Calculations on TlInSn2Bi2 (Pm) (2 + 2 superlattice) with DFT-HSE06 yield a computed band gap of 0.0 eV.
Calculations on cubic NiGe₂ (Fm3̄m, no. 225) with DFT-HSE06 yield a density of states within about 0.4 eV of the Fermi level of 0.296 states/eV per atom, a shear modulus (Hill average) of 35.98 GPa, a Young's modulus (Hill average) of 98.21 GPa, an elastic constant C11 of 164.2 GPa, an elastic constant C12 of 99.16 GPa and an elastic constant C44 of 38.52 GPa.
Calculations on tetragonal AgCuRu₂Mg₄ (P4/mmm, no. 123) (SL with (m, n) = (1, 1)) with PET-OMAD-S (machine-learned potential) yield an elastic constant C44 of 78.06 GPa, a Poisson's ratio (Hill average) of 0.281, a longitudinal speed of sound in a polycrystal of 5.207 km/s, a transverse speed of sound in a polycrystal of 2.874 km/s and an elastic Debye temperature of 384.5 K.
With DFT-HSE06, we obtain for triclinic ordered Rb₀.₅K₀.₅HSO₃ (P1, no. 1) (SL with (m, n) = (1, 1)) a density of 2.644 g/cm³, a mean distance to the nearest neighbour of 1.546 Å, a lattice constant a of 5.010 Å, a lattice constant b of 5.857 Å, a lattice constant c of 6.706 Å and a mean distance from K to its 8 nearest neighbours of 3.002 Å.
Calculations on orthorhombic Au₂Ag₂Pd (Pmmm, no. 47) (SL with (m, n) = (1, 1)) with DFT-r2SCAN yield a density of states within about 0.4 eV of the Fermi level of 0.286 states/eV per atom.
Calculations on Zr6Ge2N (P-31m) with DFT-PBEsol yield a computed band gap of 0.0 eV.
Calculations on tetragonal ordered Hf₀.₅Ti₀.₅Ag (P4mm, no. 99) (SL with (m, n) = (1, 1)) with PBEsol+DMFT yield a largest lasting moment of a d shell in the paramagnet of 0.091 μB, a largest instantaneous moment of a d shell of 1.649 μB and a mass enhancement of the quasiparticles of 1.077.
With r2SCAN+D3(BJ)-ATM, we obtain for monoclinic CuSF (C2/m, no. 12) an energy of formation of -0.8 eV/atom.
Calculations on WFe3 (Cmcm) with TM yield a computed band gap of 0.0 eV.
Calculations on RbCN (R3m) with DFT-PBEsol yield a volume of 21 Å³/atom.
Calculations on tetragonal ordered TaZrInAl₀.₅Ga₀.₅ (P4mm, no. 99) (SL with (m, n) = (1, 1)) with DFT-r2SCAN yield an energy of formation of -0.3 eV/atom.
With DFT-r2SCAN, we obtain for orthorhombic Ni₂SrGe (Pmmn, no. 59) an energy of formation of -0.4 eV/atom.
Calculations on trigonal Pb₂H₂O₂ClBr (P3m1, no. 156) with MACE-MPA-0 (machine-learned potential) yield a shear modulus (Hill average) of 11.69 GPa, a Young's modulus (Hill average) of 31.81 GPa, an elastic constant C11 of 54.63 GPa, an elastic constant C12 of 31.14 GPa, an elastic constant C13 of 27.95 GPa and an elastic constant C33 of 58.77 GPa.
Calculations on EuLiTeH (P4/nmm) with DFT-PBEsol yield a shear modulus (Hill average) of 27.62 GPa, a Young's modulus (Hill average) of 67.08 GPa, an elastic constant C11 of 87.26 GPa, an elastic constant C12 of 17.95 GPa, an elastic constant C13 of 27.41 GPa and an elastic constant C33 of 44.79 GPa.
Calculations on tetragonal ordered Hf₀.₅Zr₀.₅NiSi₂ (P4mm, no. 99) with r2SCAN+rVV10 yield a volume of 15 Å³/atom.
Calculations on Y4PdAuPb2 (Pm) (1 + 1 superlattice) with DFT-r2SCAN yield a volume of 26 Å³/atom.
With DFT-HSE06, we obtain for SnMgSeTe (P63mc) a volume of 32 Å³/atom.
Calculations on tetragonal Cu₂PdPtCo₂ (P4̄m2, no. 115) with DFT-r2SCAN yield a density of states within about 0.4 eV of the Fermi level of 1.234 states/eV per atom, a spin polarisation near the Fermi level of -80.14 % and a largest spin moment on one atom of 2.120 μB.
When Cr3Ge (cubic, Pm-3n) is measured, the density is 7.28 g/cm³. With DFT-r2SCAN, we obtain for hexagonal Cr₃Ge (P6₃/mmc, no. 194) a lattice constant a of 5.138 Å, a lattice constant c of 4.217 Å, a density of 7.875 g/cm³, a mean distance to the nearest neighbour of 2.459 Å and a mean distance from Ge to its 12 nearest neighbours of 2.599 Å.
Calculations on monoclinic Ru₂Mn₂ScLuSi₂Ge₂ (P2, no. 3) (SL with (m, n) = (2, 2)) with PBEsol+DMFT yield a largest lasting moment of a d shell in the paramagnet of 2.758 μB and a largest instantaneous moment of a d shell of 3.093 μB.
With DFT-HSE06, we obtain for tetragonal InPtBaGe₂ (I4mm, no. 107) an energy of formation of -0.7 eV/atom.
With DFT-r2SCAN, we obtain for trigonal WMoVSi₃C₆ (P3m1, no. 156) (SL with (m, n) = (2, 2)) an energy of formation of 0.1 eV/atom.
Calculations on B19 IrW (Pmma, no. 51) with AM05 yield a density of states within about 0.4 eV of the Fermi level of 0.615 states/eV per atom.
With DFT-r2SCAN, we obtain for monoclinic ordered In₀.₅Ga₀.₂₅Al₀.₂₅Sb₀.₅As₀.₅ (Cm, no. 8) (SL with (m, n) = (2, 2)) a mean distance from Sb to its 4 nearest neighbours of 2.732 Å and a mean distance from As to its 4 nearest neighbours of 2.577 Å.
Calculations on tetragonal Al₂CoTi₂ (I4mm, no. 107) with DFT-r2SCAN yield a computed band gap of 0.0 eV.
With DFT-PBEsol, we obtain for tetragonal InFe₂S₂ (I4/mmm, no. 139) a density of states within about 0.4 eV of the Fermi level of 0.423 states/eV per atom.
With SevenNet-l3i5 (machine-learned potential), we obtain for rhombohedral Pt₃Ni₃Mo₂ (R3̄m, no. 166) (SL with (m, n) = (2, 2)) a volume of 14 Å³/atom.
Calculations on ZrHfSi2 (Pmn21) with DFT-r2SCAN yield a computed band gap of 0.0 eV.
With DFT-r2SCAN, we obtain for cubic ordered Pd₃Al₀.₅In₀.₅ (Fm3̄m, no. 225) (SL with (m, n) = (1, 1)) a density of 10.60 g/cm³, a mean distance to the nearest neighbour of 2.785 Å, a lattice constant a of 7.877 Å, a mean distance from In to its 12 nearest neighbours of 2.785 Å and a mean distance from Al to its 12 nearest neighbours of 2.785 Å.
Calculations on monoclinic Cu₆PtNiIr₂ (Pm, no. 6) with PET-OMat-S (machine-learned potential) yield a bulk modulus of 191 GPa.
With AM05, we obtain for hexagonal MgMoZrC (P6₃mc, no. 186) (remark: doubtful: it includes the strain energy of another functional's geometry) an energy of formation of -0.3 eV/atom.
Calculations on Ti2Al3Pt3 (R-3m) (2 + 2 superlattice) with DFT-HSE06 (remark: doubtful: the average over energy may be far from the value at the Fermi level itself, and can even change the other way) yield a density of states within about 0.4 eV of the Fermi level of 0.479 states/eV per atom.